With transition-state theory with Eckart tunneling on r2SCAN-D4//ωB97X-D3(BJ), we obtain for the gas-phase reaction CoCp(CO) + Si(CH3)(OSiH3)3 → Co(Si(OSiH3)3)(CH3)Cp(CO) (second reactant: a molecular model of a methyl; surface modeled: a low-k organosilicate) (remark: not checked against measurements; another of the model's groups binds in the highest saddle, which may lie too low; needs a change of spin, so may be far slower; a path in another spin may be far faster) a log10 of the rate constant in cm³ molecule⁻¹ s⁻¹ (100 °C, singlet path, high-pressure limit) of -21.6, a log10 of the rate constant in cm³ molecule⁻¹ s⁻¹ (200 °C, singlet path, high-pressure limit) of -20.8, a log10 of the rate constant in cm³ molecule⁻¹ s⁻¹ (300 °C, singlet path, high-pressure limit) of -20.2 and a log10 of the rate constant in cm³ molecule⁻¹ s⁻¹ (400 °C, singlet path, high-pressure limit) of -19.8. Calculations on the gas-phase ligand exchange SiF4 + Zn(C2H5)2 → SiF3CH2CH3 + Zn(C2H5)F with transition-state theory with Eckart tunneling on PW6B95-D3(BJ)//ωB97X-D3(BJ) (remark: not checked against measurements) yield a log10 of the rate constant in cm³ molecule⁻¹ s⁻¹ (100 °C, high-pressure limit) of -25.0, a log10 of the rate constant in cm³ molecule⁻¹ s⁻¹ (200 °C, high-pressure limit) of -22.8, a log10 of the rate constant in cm³ molecule⁻¹ s⁻¹ (300 °C, high-pressure limit) of -21.4 and a log10 of the rate constant in cm³ molecule⁻¹ s⁻¹ (400 °C, high-pressure limit) of -20.4. Calculations on the abstraction TiF4(g) + SiH3(g) → TiF3(g) + SiH3F(g) with transition-state theory with Eckart tunneling on ωB97M-V//ωB97X-D3(BJ) (remark: not checked against measurements) yield a log10 of the rate constant in cm³ molecule⁻¹ s⁻¹ (100 °C, high-pressure limit) of -16.3, a log10 of the rate constant in cm³ molecule⁻¹ s⁻¹ (200 °C, high-pressure limit) of -15.4, a log10 of the rate constant in cm³ molecule⁻¹ s⁻¹ (300 °C, high-pressure limit) of -14.9 and a log10 of the rate constant in cm³ molecule⁻¹ s⁻¹ (400 °C, high-pressure limit) of -14.4. Calculations on the homogeneous gas-phase protolytic reaction between MoO2Br2 and HCOOH producing MoO2(HCOO)Br and HBr with transition-state theory with Eckart tunneling on CCSD(T)//ωB97X-D3(BJ) (remark: the same calculation in ωB97M-V missed its lab check on rates; its basis overbinds saddles with such heavy atoms, so the barrier is probably too low) yield a log10 of the rate constant in cm³ molecule⁻¹ s⁻¹ (100 °C, high-pressure limit) of -20.3, a log10 of the rate constant in cm³ molecule⁻¹ s⁻¹ (200 °C, high-pressure limit) of -19.1, a log10 of the rate constant in cm³ molecule⁻¹ s⁻¹ (300 °C, high-pressure limit) of -18.3 and a log10 of the rate constant in cm³ molecule⁻¹ s⁻¹ (400 °C, high-pressure limit) of -17.7. With transition-state theory with Eckart tunneling on ωB97M-V//ωB97X-D3(BJ), we obtain for the gas-phase protolysis WOF4 + N2H4 → WO(NH2NH)F3 + HF (remark: this method missed its lab check on rates) a log10 of the rate constant in cm³ molecule⁻¹ s⁻¹ (100 °C, high-pressure limit) of -16.2, a log10 of the rate constant in cm³ molecule⁻¹ s⁻¹ (200 °C, high-pressure limit) of -15.9, a log10 of the rate constant in cm³ molecule⁻¹ s⁻¹ (300 °C, high-pressure limit) of -15.6 and a log10 of the rate constant in cm³ molecule⁻¹ s⁻¹ (400 °C, high-pressure limit) of -15.4. With transition-state theory with Eckart tunneling on PW6B95-D3(BJ)//ωB97X-D3(BJ), we obtain for the addition channel of the gas-phase MoOF4 + H2O reaction leading to Mo(OH)2F4 (remark: not checked against measurements; may be far slower at low pressure) a log10 of the rate constant in cm³ molecule⁻¹ s⁻¹ (100 °C, high-pressure limit) of -27.7, a log10 of the rate constant in cm³ molecule⁻¹ s⁻¹ (200 °C, high-pressure limit) of -24.7, a log10 of the rate constant in cm³ molecule⁻¹ s⁻¹ (300 °C, high-pressure limit) of -22.7 and a log10 of the rate constant in cm³ molecule⁻¹ s⁻¹ (400 °C, high-pressure limit) of -21.2. With transition-state theory with Eckart tunneling on r2SCAN-D4//ωB97X-D3(BJ), we obtain for the gas-phase oxidative addition Ir(C2H4)Cp + H2O → IrH(C2H4)Cp(OH) (remark: the same calculation in ωB97M-V missed its lab check on rates; may be far slower at low pressure) a log10 of the rate constant in cm³ molecule⁻¹ s⁻¹ (100 °C, high-pressure limit) of -12.4, a log10 of the rate constant in cm³ molecule⁻¹ s⁻¹ (200 °C, high-pressure limit) of -12.6, a log10 of the rate constant in cm³ molecule⁻¹ s⁻¹ (300 °C, high-pressure limit) of -12.7 and a log10 of the rate constant in cm³ molecule⁻¹ s⁻¹ (400 °C, high-pressure limit) of -12.8. Calculations on gas-phase ligand exchange between PtCl2(CO)2 and Zn(C2H5)2 to form Pt(C2H5)Cl(CO)2 and Zn(C2H5)Cl with transition-state theory with Eckart tunneling on ωB97M-V//ωB97X-D3(BJ) (remark: not checked against measurements) yield a log10 of the rate constant in cm³ molecule⁻¹ s⁻¹ (100 °C, high-pressure limit) of -19.3, a log10 of the rate constant in cm³ molecule⁻¹ s⁻¹ (200 °C, high-pressure limit) of -18.6, a log10 of the rate constant in cm³ molecule⁻¹ s⁻¹ (300 °C, high-pressure limit) of -18.1 and a log10 of the rate constant in cm³ molecule⁻¹ s⁻¹ (400 °C, high-pressure limit) of -17.7. Calculations on the gas-phase reaction HfI4 + B(OH)(OSiH3)2 → Hf(OB(OSiH3)2)I3 + HI (second reactant: a molecular model of boron's hydroxyl; surface modeled: silica) with transition-state theory with Eckart tunneling on PW6B95-D3(BJ)//ωB97X-D3(BJ) (remark: not checked against measurements; another of the model's groups binds in the highest saddle, which may lie too low) yield a log10 of the rate constant in cm³ molecule⁻¹ s⁻¹ (100 °C, high-pressure limit) of -16.3, a log10 of the rate constant in cm³ molecule⁻¹ s⁻¹ (200 °C, high-pressure limit) of -16.2, a log10 of the rate constant in cm³ molecule⁻¹ s⁻¹ (300 °C, high-pressure limit) of -16.1 and a log10 of the rate constant in cm³ molecule⁻¹ s⁻¹ (400 °C, high-pressure limit) of -15.9. With transition-state theory with Eckart tunneling on ωB97M-V//ωB97X-D3(BJ), we obtain for gas-phase ligand exchange between PtCl2(CO)2 and AlI3 to form PtClI(CO)2 and AlClI2 (remark: not checked against measurements; overstated, as the saddle lies below the reactants) a log10 of the rate constant in cm³ molecule⁻¹ s⁻¹ (100 °C, high-pressure limit) of -9.8, a log10 of the rate constant in cm³ molecule⁻¹ s⁻¹ (200 °C, high-pressure limit) of -9.8, a log10 of the rate constant in cm³ molecule⁻¹ s⁻¹ (300 °C, high-pressure limit) of -10.2 and a log10 of the rate constant in cm³ molecule⁻¹ s⁻¹ (400 °C, high-pressure limit) of -10.9. With transition-state theory with Eckart tunneling on r2SCAN-D4//ωB97X-D3(BJ), we obtain for the gas-phase oxidative addition RhCl3 + NH3 → RhH(NH2)Cl3 (remark: the same calculation in ωB97M-V missed its lab check on rates; a ground state's spin is unsure; needs a change of spin, so may be far slower; may be far slower at low pressure; the pair may be trapped as a complex) a log10 of the rate constant in cm³ molecule⁻¹ s⁻¹ (100 °C, triplet path, high-pressure limit) of -13.4, a log10 of the rate constant in cm³ molecule⁻¹ s⁻¹ (200 °C, triplet path, high-pressure limit) of -13.3, a log10 of the rate constant in cm³ molecule⁻¹ s⁻¹ (300 °C, triplet path, high-pressure limit) of -13.1 and a log10 of the rate constant in cm³ molecule⁻¹ s⁻¹ (400 °C, triplet path, high-pressure limit) of -13.0. Calculations on the abstraction WO2Cl2(g) + SiH3(g) → WO2Cl(g) + SiH3Cl(g) with transition-state theory with Eckart tunneling on CCSD(T)//ωB97X-D3(BJ) (remark: not checked against measurements; overstated, as the saddle lies below the reactants; strong spin-orbit coupling is left out; its basis overbinds saddles with such heavy atoms, so the barrier is probably too low) yield a log10 of the rate constant in cm³ molecule⁻¹ s⁻¹ (100 °C, high-pressure limit) of -13.3, a log10 of the rate constant in cm³ molecule⁻¹ s⁻¹ (200 °C, high-pressure limit) of -13.3, a log10 of the rate constant in cm³ molecule⁻¹ s⁻¹ (300 °C, high-pressure limit) of -13.3 and a log10 of the rate constant in cm³ molecule⁻¹ s⁻¹ (400 °C, high-pressure limit) of -13.3.